Computed values

compound, space group, system, method, remark, result
reaction Mo(CH2CHCH2)Cp(CO)2* → Mo(CH2CHCH2)(CO)2* + (Cp)* on Mo(321) precovered with 10.8 H per nm², -, periodic surface cell of 1.67 square nanometres, harmonic transition-state theory on RPBE//rev-vdW-DF2, "the barrier may be too high, as the path starts above the reactants' lowest state; may be too fast, as any rise to the separated fragments isn't counted", decadic logarithm of the reactive sticking coefficient at 300 °C in the absence of blocking by the layer -15.7
"substitutional indium (In_Hf) near the interface in an amorphous HfO2-on-In2O3 stack, both layers amorphous", -, "2.2 Å deep in the a-HfO2 layer measured from interface 1, bonded to 6 O", TASK, one site in one model; a metastable level in HSE06; involves a charge at which the stack's own anions bond to each other; the same calculation in HSE06 missed its lab check, (+1/0) charge transition level above the VBM of amorphous In2O3 0.70 eV
amorphous In-Ga-Zn oxide (In:Ga:Zn = 1:3:2), -, "Ga atom (bonded to 5 O; 3.18 Å from the defect) at an O vacancy with one H 3.9 Å away (charge -1; as H on metal; the missing O was bonded to 1 Ga and 3 Zn; the metals nearest to the vacant site are Ga at 1.6 Å, Zn at 1.6 Å, Ga at 2.0 Å, Ga at 3.2 Å and Ga at 3.3 Å)", LAK on r2SCAN geometries, "such values missed their lab check; a learned potential made the glass; it may ionize in a larger cell; metals trap two of the electrons, and in HSE06 such forms are almost never as stable as charge +1", ⁷¹Ga quadrupolar coupling constant C_Q 17.6 MHz
rhodium, "Fm-3m, #225", "copper as a solute on the (111) face, (332) vicinal, no reconstruction, step B (close-packed, triangular microfacet), 12.3 Å terraces, 1 Cu/8.0 Å of step, vs. first-layer Cu_Rh at mid-terrace", r2SCAN+rVV10 on rescaled PBEsol geometries, "not checked against measurements; run without spin, though the metal is nearly magnetic", "site energy of the solute embedded in the step edge in place of one rhodium atom -0.23 eV; E_site (solute replacing top-layer Rh at the step foot) 0.29 eV; site energy E_site as an adatom attached to the step edge (bulk reference for the extra host Rh atom) 0.00 eV; E_site (solute adatom on the terrace, μ_Rh = E_bulk per atom) 0.70 eV"
a-Ga-Zn-O (cation ratio Ga:Zn = 1:5), -, O atom (of those within 4 Å) whose 1s level changes most at an O vacancy holding one H (charge -1; with two electrons trapped on metals), LAK on r2SCAN geometries, such values missed their lab check; a learned potential made the glass; some sites may ionize in a larger cell; some sites aren't minima in HSE06; most sites are probably less stable than at charge +1, "¹⁷O NMR quadrupolar coupling magnitude abs(C_Q), averaged over 25 sites 2.92 MHz; min abs(C_Q) of ¹⁷O over 25 sites 1.11 MHz; largest absolute ¹⁷O quadrupole coupling constant C_Q among 25 sites 5.13 MHz; SD (1σ) of abs(C_Q) for ¹⁷O over 25 sites 1.10 MHz; mean magnitude of the ¹⁷O quadrupolar coupling constant C_Q over the 3 sites coordinated by 1 Ga and 2 Zn 4.05 MHz; mean magnitude of the ¹⁷O quadrupolar coupling constant C_Q over the 9 sites coordinated by 1 Ga and 3 Zn 2.62 MHz"
bare ZrN(100), -, "ordered monolayer of the thiol C12H26S (R-SH → RS* + ½ H2, R = dodecyl), 3.18 molecules per nm², 1 per cell", r2SCAN+rVV10 on rev-vdW-DF2 geometries, not checked against measurements, grafting energy per molecule from the vapour onto the ungrafted surface (favourable when negative) -3.04 eV; work function of the surface without the monolayer 2.28 eV
reaction Si2Cl6* → 2 SiCl3* on Si-terminated NbSi2(10-12) precovered with 7.8 Cl per nm², -, periodic surface cell of 1.53 square nanometres, optB88-vdW//rev-vdW-DF2, "the same calculation in rev-vdW-DF2 missed its lab check on clean surfaces' barriers; the surface itself rearranges; the layer rearranges into a lower form than its reference; counts from the reactant's rearranged layer; the top may be too high, as its layer is in a higher form than the reactant's; only an estimate, as no saddle converged", activation barrier relative to the adsorbed reactant 4.13 eV
"monoclinic HfO2(001) after amination, with bridge-bonded NH2 at 3.8 nm⁻² and bridge-bonded OH at 3.8 nm⁻²", -, "surface Hf atom (bonded to 5 O and N, and to O of the adsorbate; 1.2 Å below the adsorbate-free surface's top heavy atom) beside intact adsorbed iPrOH, at a coverage of 0.95/nm²", PBEsol ΔSCF on r2SCAN+rVV10 geometries, "its lab check passed, but had no case like this; the surface is metastable, as it has a lower form; its calibration, in a metal, may not carry over; less sure for a transition metal in a compound", "Hf 4f7/2 binding energy (referenced to the vacuum level of the adsorbate-free surface, calibrated to one measured line) 20.27 eV"
hydrolytic cleavage of the germanium–oxygen bond of the GeO model compound Ge(OH)-OGeOH by H3O⁺ in aqueous acid, -, "microsolvated by 3 extra waters, 1 mol/L etchant, associative route, not the most favorable path found", ωB97M-V/SMD//B3LYP-D4, this method missed its lab check, "effective activation Gibbs energy at 25 °C (maximum rise above the lowest preceding minimum, reactants included) 29.4 kJ/mol"
amorphous In-Zn oxide (In:Zn = 1:2), -, "Zn atom (bonded to 5 O; to 4 O without the defect; 2.40 Å from the defect) at interstitial H (charge -1; as a hydroxyl; nearest metals Zn at 2.4 Å, Zn at 2.4 Å, Zn at 2.4 Å, Zn at 2.4 Å and In at 2.5 Å)", LAK on r2SCAN geometries, "such values missed their lab check; a learned potential made the glass; it may ionize in a larger cell; metals trap two of the electrons, and in HSE06 such forms are almost never as stable as charge +1", ⁶⁷Zn quadrupole coupling C_Q (eQV_zz/h) 17.1 MHz
Lu-doped polar orthorhombic Hf0.5Zr0.5O2 (Pca2₁) with Lu on 6.25% of cation sites and charge-compensating vacancies on 1.56% of O sites, -, "Hf15Zr15Lu2O63 SQS (one configuration), (111) film strained biaxially by 0%, collective polarization reversal with role reversal of polar and spacer layers", LDA, the same calculation in r2SCAN+rVV10 missed its lab check; real films switch at far lower fields, "intrinsic switching field from the maximum slope of the energy path, forward 9.9 MV/cm; intrinsic switching field from the maximum slope of the energy path, backward 9.3 MV/cm"
monoclinic ZrO2, P21/c, "Al on Zr's site next to Ta on Zr's site, charge +1, spin 1/2, about C1 symmetry, nucleus: Zr with 7 O at 2.04 to 2.36 Å, 2.36 Å from the atom with the most spin", PBEsol on HSE06 geometries, "a lower, rearranged state exists", quadrupolar coupling constant of ⁹¹Zr -31.8 MHz; ∫(ρ↑ − ρ↓) dV over the atom's Voronoi cell -0.010 electrons
amorphous SiO2 on single-layer MoS2, -, O atom (bonded to 1 H at 1.38 Å and 1 Si at 1.55 Å with an angle of 134°; 0.0 Å from the defect's centre; 1.5 Å into the amorphous SiO2 from the interface) at an O dangling bond (backed by one Si) (charge -1; 1.5 Å into the amorphous SiO2 from the interface) in a stack, PBEsol ΔSCF on HSE06+D3(BJ) geometries, atoms' shifts narrowly missed their lab check; one small model of the interface, "O 1s binding energy shift relative to the average inside the defect-free amorphous SiO2 -3.94 eV; initial-state component of the O 1s binding-energy shift, referenced to the average peak position inside the pristine a-SiO2 -3.22 eV; final-state contribution to the O 1s core-level shift relative to the mean line inside defect-free amorphous SiO2 -0.72 eV"
B-Nb2O5, C2/c, Ag on Nb's site, DD-RSH-CAM, less sure for a partly filled d or f shell, charge-state transition level (+5/+1) referenced to the VBM 1.86 eV; charge-state transition level (+5/+1) under the CBM 2.96 eV; charge-state transition level (+1/-3) referenced to the VBM 2.32 eV; charge-state transition level (+1/-3) under the CBM 2.50 eV; charge-state transition level (-3/-4) referenced to the VBM 2.94 eV; charge-state transition level (-3/-4) under the CBM 1.87 eV
"amorphous mixed oxide of indium, gallium and zinc in the atomic proportions 3:2:1", -, "O atom (bonded to 2 In and 2 Ga; 2.79 Å from the defect) at interstitial H (charge +1; as a hydroxyl; nearest metals Ga at 2.4 Å, In at 2.6 Å, Ga at 2.7 Å, Ga at 2.7 Å and In at 3.2 Å)", r²SCAN, "not checked against measurements; a learned potential made the glass; without the cell's charged background, about 0.2 eV higher per unit of positive charge; with the core hole its sign may differ", initial-state oxygen 1s core-electron binding energy minus its mean value in the film without defects 0.40 eV; initial-state oxygen 1s core-electron binding energy minus that of the same atom without the defect 0.06 eV
gaseous Rh(hfac), -, name: (hexafluoroacetylacetonato)rhodium, binary-encounter-Bethe (BEB) theory on G0W0 levels//ωB97X-D3(BJ), not checked against measurements; a ground state's spin is unsure, total ionisation cross section σ_ion for 10 eV electrons 0.208 Å²; total ionisation cross section σ_ion for 12 eV electrons 1.06 Å²; total ionisation cross section σ_ion for 15 eV electrons 2.67 Å²; total ionisation cross section σ_ion for 20 eV electrons 6.58 Å²; total ionisation cross section σ_ion for 30 eV electrons 13.8 Å²; total ionisation cross section σ_ion for 50 eV electrons 21.3 Å²
conversion of cyclo[CH(SiI2)CHCHCHCH](ads) to Cp(ads) and SiI2(ads) on HfSi(210) terminated by silicon (cell setting b < c < a), -, -, harmonic transition-state theory on RPBE//rev-vdW-DF2, -, "log10 of the forward rate coefficient in s⁻¹ at 200 °C 8.7; log10 of the forward rate coefficient in s⁻¹ at 300 °C 9.4; log10 of the forward rate coefficient in s⁻¹ at 400 °C 10.0; log10 k_b (s⁻¹ per site, unit coverages) at 300 °C 5.2"
Mn at the coincidence heterointerface of Ir(111) on Si-terminated 3C-SiC(111), -, "solute coverage 1 atom per 0.77 nm², 4:3 coincidence cell, 30° rotation, SiC strained 1.9% and 1.9%", PBEsol, "the same calculation in r2SCAN missed its lab check; an idealized interface, with no sites tried inside the SiC; the conductor would break within itself first; includes a transfer of charge that parted faces wouldn't have", "Rice-Wang ΔW_sep per solute, solute retained on the cleaved SiC surface (< 0 embrittling) 1.02 eV"
"hydroxylated α-cristobalite SiO2(101) (single silanols, 4.9 OH/nm²)", -, "band of the rock of CH3 bonded to N (mixed with the antisymmetric N-C stretch of CH3 bonded to N; the lower in wavenumber of 2 such; 10 modes per cell) at the reacting site after the step Al-O-H* + Hf(NMe2)4 → Al-O-Hf(NMe2)3* + HNMe2 (earlier: AlMe3 monomer binds at O-H and loses Me as CH4, then H2O replaces the grafted group's Me with OH, releasing CH4 (twice)), slab model with a cell area of 1.6 nm²", r2SCAN+rVV10, such values missed their lab check in r2SCAN+rVV10; the product may have lower forms, harmonic vibrational frequency (intensity-weighted average) 1128 cm⁻¹; ν̃_harm with H replaced by ²H 889 cm⁻¹
hydroxylated (010) face of beta-Ga2O3 bearing 5.8 terminal and 5.8 bridging OH groups per square nanometer, -, "surface O atom (bonded to 2 Ga, and to Ti of the adsorbate; 1.8 Å below the adsorbate-free surface's top heavy atom) beside the adsorbed product of the step O-H* + TiCl4 → O-TiCl3* + HCl, at a coverage of 0.73/nm²", r2SCAN ΔSCF on r2SCAN+rVV10 geometries, "its lab check passed, but had no case like this; the product may have lower forms", "O 1s binding energy (referenced to the vacuum level of the adsorbate-free surface, calibrated to one measured line) 535.99 eV; O 1s core-level shift with respect to the substrate line 0.25 eV; initial-state O 1s chemical shift referenced to the substrate signal 0.54 eV; O 1s core-level shift from the substrate line (final-state part only) -0.29 eV"
a-In-Ga-O (cation ratio In:Ga = 1:5), -, "Ga atom (bonded to 5 O; 2.34 Å from the defect) at interstitial H (charge -1; as H on metal; nearest metals Ga at 1.5 Å, In at 2.3 Å, Ga at 2.3 Å, Ga at 3.5 Å and Ga at 3.5 Å)", HSE06 on r2SCAN geometries, such values missed their lab check; a learned potential made the glass; usually not the lowest form at this charge; includes a lasting rearrangement of the glass, ⁷¹Ga quadrupolar coupling constant C_Q 15.0 MHz
reaction [Co(C10H13N2O8)(H2O)]⁻(aq) ⇌ [Co(C10H12N2O8)(H2O)]²⁻(aq) + H⁺(aq), -, "ligand, in any protonation state: ethylenediaminetetraacetate", PBE0-D3(BJ)/SMD//B3LYP-D4 with 12 explicit outer waters, the same calculation in ωB97M-V/SMD missed its lab check; the method's mean absolute error on like measurements is 2.2 log units, negative base-10 logarithm of the acid dissociation constant at 25 °C 1.2
"the aqueous cleavage of the Zn-O bond of Zn(OH)(H2O)2-OSn(OH)3 (a cluster model of an oxide of In, Ga, Zn or Sn, such as IGZO or ITO) by HCl", -, "3 further explicit waters, etchant at 1 mol/L, its parts already together, a path on which the metal first binds the new group", r2SCAN-D4/SMD//B3LYP-D4, "this method missed its lab check; the metal has fewer neighbors than in many solids, so may react far more easily than its film; the metal may hold too few waters; ωB97M-V's barriers on metals are below measured ones; forms with a further bridge, which can be much lower, were left out", "effective activation Gibbs energy at 25 °C (maximum rise above the lowest preceding minimum, reactants included) 30.9 kJ/mol; log10 of the per-bond transition state theory rate in s⁻¹ at 25 °C with 1 M preformed etchant complex 7.4"
MgAl2O4 in non-crystalline form, -, "one Ne atom, at one cell's bottleneck, in a ring of 4 Al, 1 Mg and 5 O atoms, centred 1.38 Å from the nearest atom of the undisturbed glass, closest contact Ne to O 2.18 Å", PBE0-D3(BJ) on r2SCAN+rVV10 geometries, not checked against measurements; a learned potential made the glass; bonds of the glass change, "activation energy of permeability (peak of the lowest-barrier path across the glass, gas-phase reference) 2.70 eV; diffusion activation energy E_D (maximum along the most favourable pathway through the glass, measured from the most stable site) 2.05 eV"
"HF/α-Al2O3(1-102) adsorption system (1.6 molecules nm⁻², initially clean surface)", -, in-plane supercell area: 1.22 nm2, rev-vdW-DF2//r2SCAN+rVV10, -, "vacuum level shift relative to the unmodified surface, referenced to the electrostatic potential deep in the slab 0.55 eV"
"Pd at the Mo/TiN coincidence phase boundary, (110) plane of Mo against the Ti-terminated (111) plane of TiN", -, "solute coverage 1 atom per 0.98 nm², 14:13 coincidence cell, 0.8° rotation, TiN strained 0.2% and -2.7%", PBEsol, "the same calculation in r2SCAN missed its lab check; an idealized interface, with no sites tried inside the TiN", "Rice-Wang ΔW_sep per solute, solute retained on the cleaved Mo surface (< 0 embrittling) -0.46 eV"
TiO2 in non-crystalline form, -, "reaction Ti-O + CH3OH → Ti-OCH3 + H-O of one molecule with one Ti-O bond, representative scissile bond of 1.95 Å, attacked Ti center 6-fold coordinated by O, departing O 3-fold by Ti, angled 107° and 135° from that bond", PBE0-D3(BJ) on r2SCAN+rVV10 geometries, the same calculation in r2SCAN+rVV10 missed its lab check on reaction energies; a learned potential made the glass; other bonds change too; the search is unsure in glasses with a metal; the attacked bond doesn't fully break, "energy change on reaction, starting from the free gas and the gas-free glass (negative when favoured) 2.56 eV"
lone lead adatom on suspended monolayer 1H-WSe2 with one oxygen dopant replacing an Se atom of the upper face, -, "in its adsorbed configuration, reached from the upper face", r2SCAN+rVV10, this method missed its lab check, z coordinate relative to the sheet's mid-plane 3.54 Å
CH occupying one Se site in an unsupported 1T-phase SnSe2 monolayer, -, -, r2SCAN+rVV10, such values missed their lab check, charge-state transition level (+2/+1) referenced to the VBM -0.48 eV; charge-state transition level (+2/+1) under the CBM 1.58 eV; ε(+2/+1) vs. vacuum -6.82 eV; charge-state transition level (+1/-1) referenced to the VBM 0.46 eV; charge-state transition level (+1/-1) under the CBM 0.65 eV; ε(+1/-1) vs. vacuum -5.88 eV
amorphous In-Ga-Zn oxide (In:Ga:Zn = 2:1:2), -, "O atom (bonded to 2 In and 2 Ga at 1.93 to 2.42 Å), defect-free, quenched sample 7", r²SCAN, "such values missed their lab check; a learned potential made the glass; the sign means little, as η is near 1", ¹⁷O QCC (C_Q) 2.36 MHz; asymmetry parameter η of the electric field gradient tensor 0.90
a-In-Zn-O (cation ratio In:Zn = 1:3), -, "In atom (bonded to 6 O; 3.68 Å from the defect) at interstitial H (charge -1; as a hydroxyl; nearest metals Zn at 2.5 Å, In at 2.5 Å, Zn at 2.6 Å, In at 2.7 Å and Zn at 2.7 Å)", r²SCAN, "not checked against measurements; a learned potential made the glass; it may ionize in a larger cell; metals trap two of the electrons, and in HSE06 such forms are almost never as stable as charge +1; without the cell's charged background, about 0.2 eV higher per unit of positive charge; with the core hole its sign may differ", initial-state indium 1s core-electron binding energy minus its mean value in the film without defects 0.21 eV; initial-state indium 1s core-electron binding energy minus that of the same atom without the defect 0.07 eV
Re segregated at the Σ3 (111)[1-10] symmetric tilt grain boundary in fcc Cu, -, 0.66 nm² per solute atom, PBEsol, the same calculation in r2SCAN missed its lab check, "E_seg,min (from a bulk Cu substitutional site, negative if bound) 0.00 eV"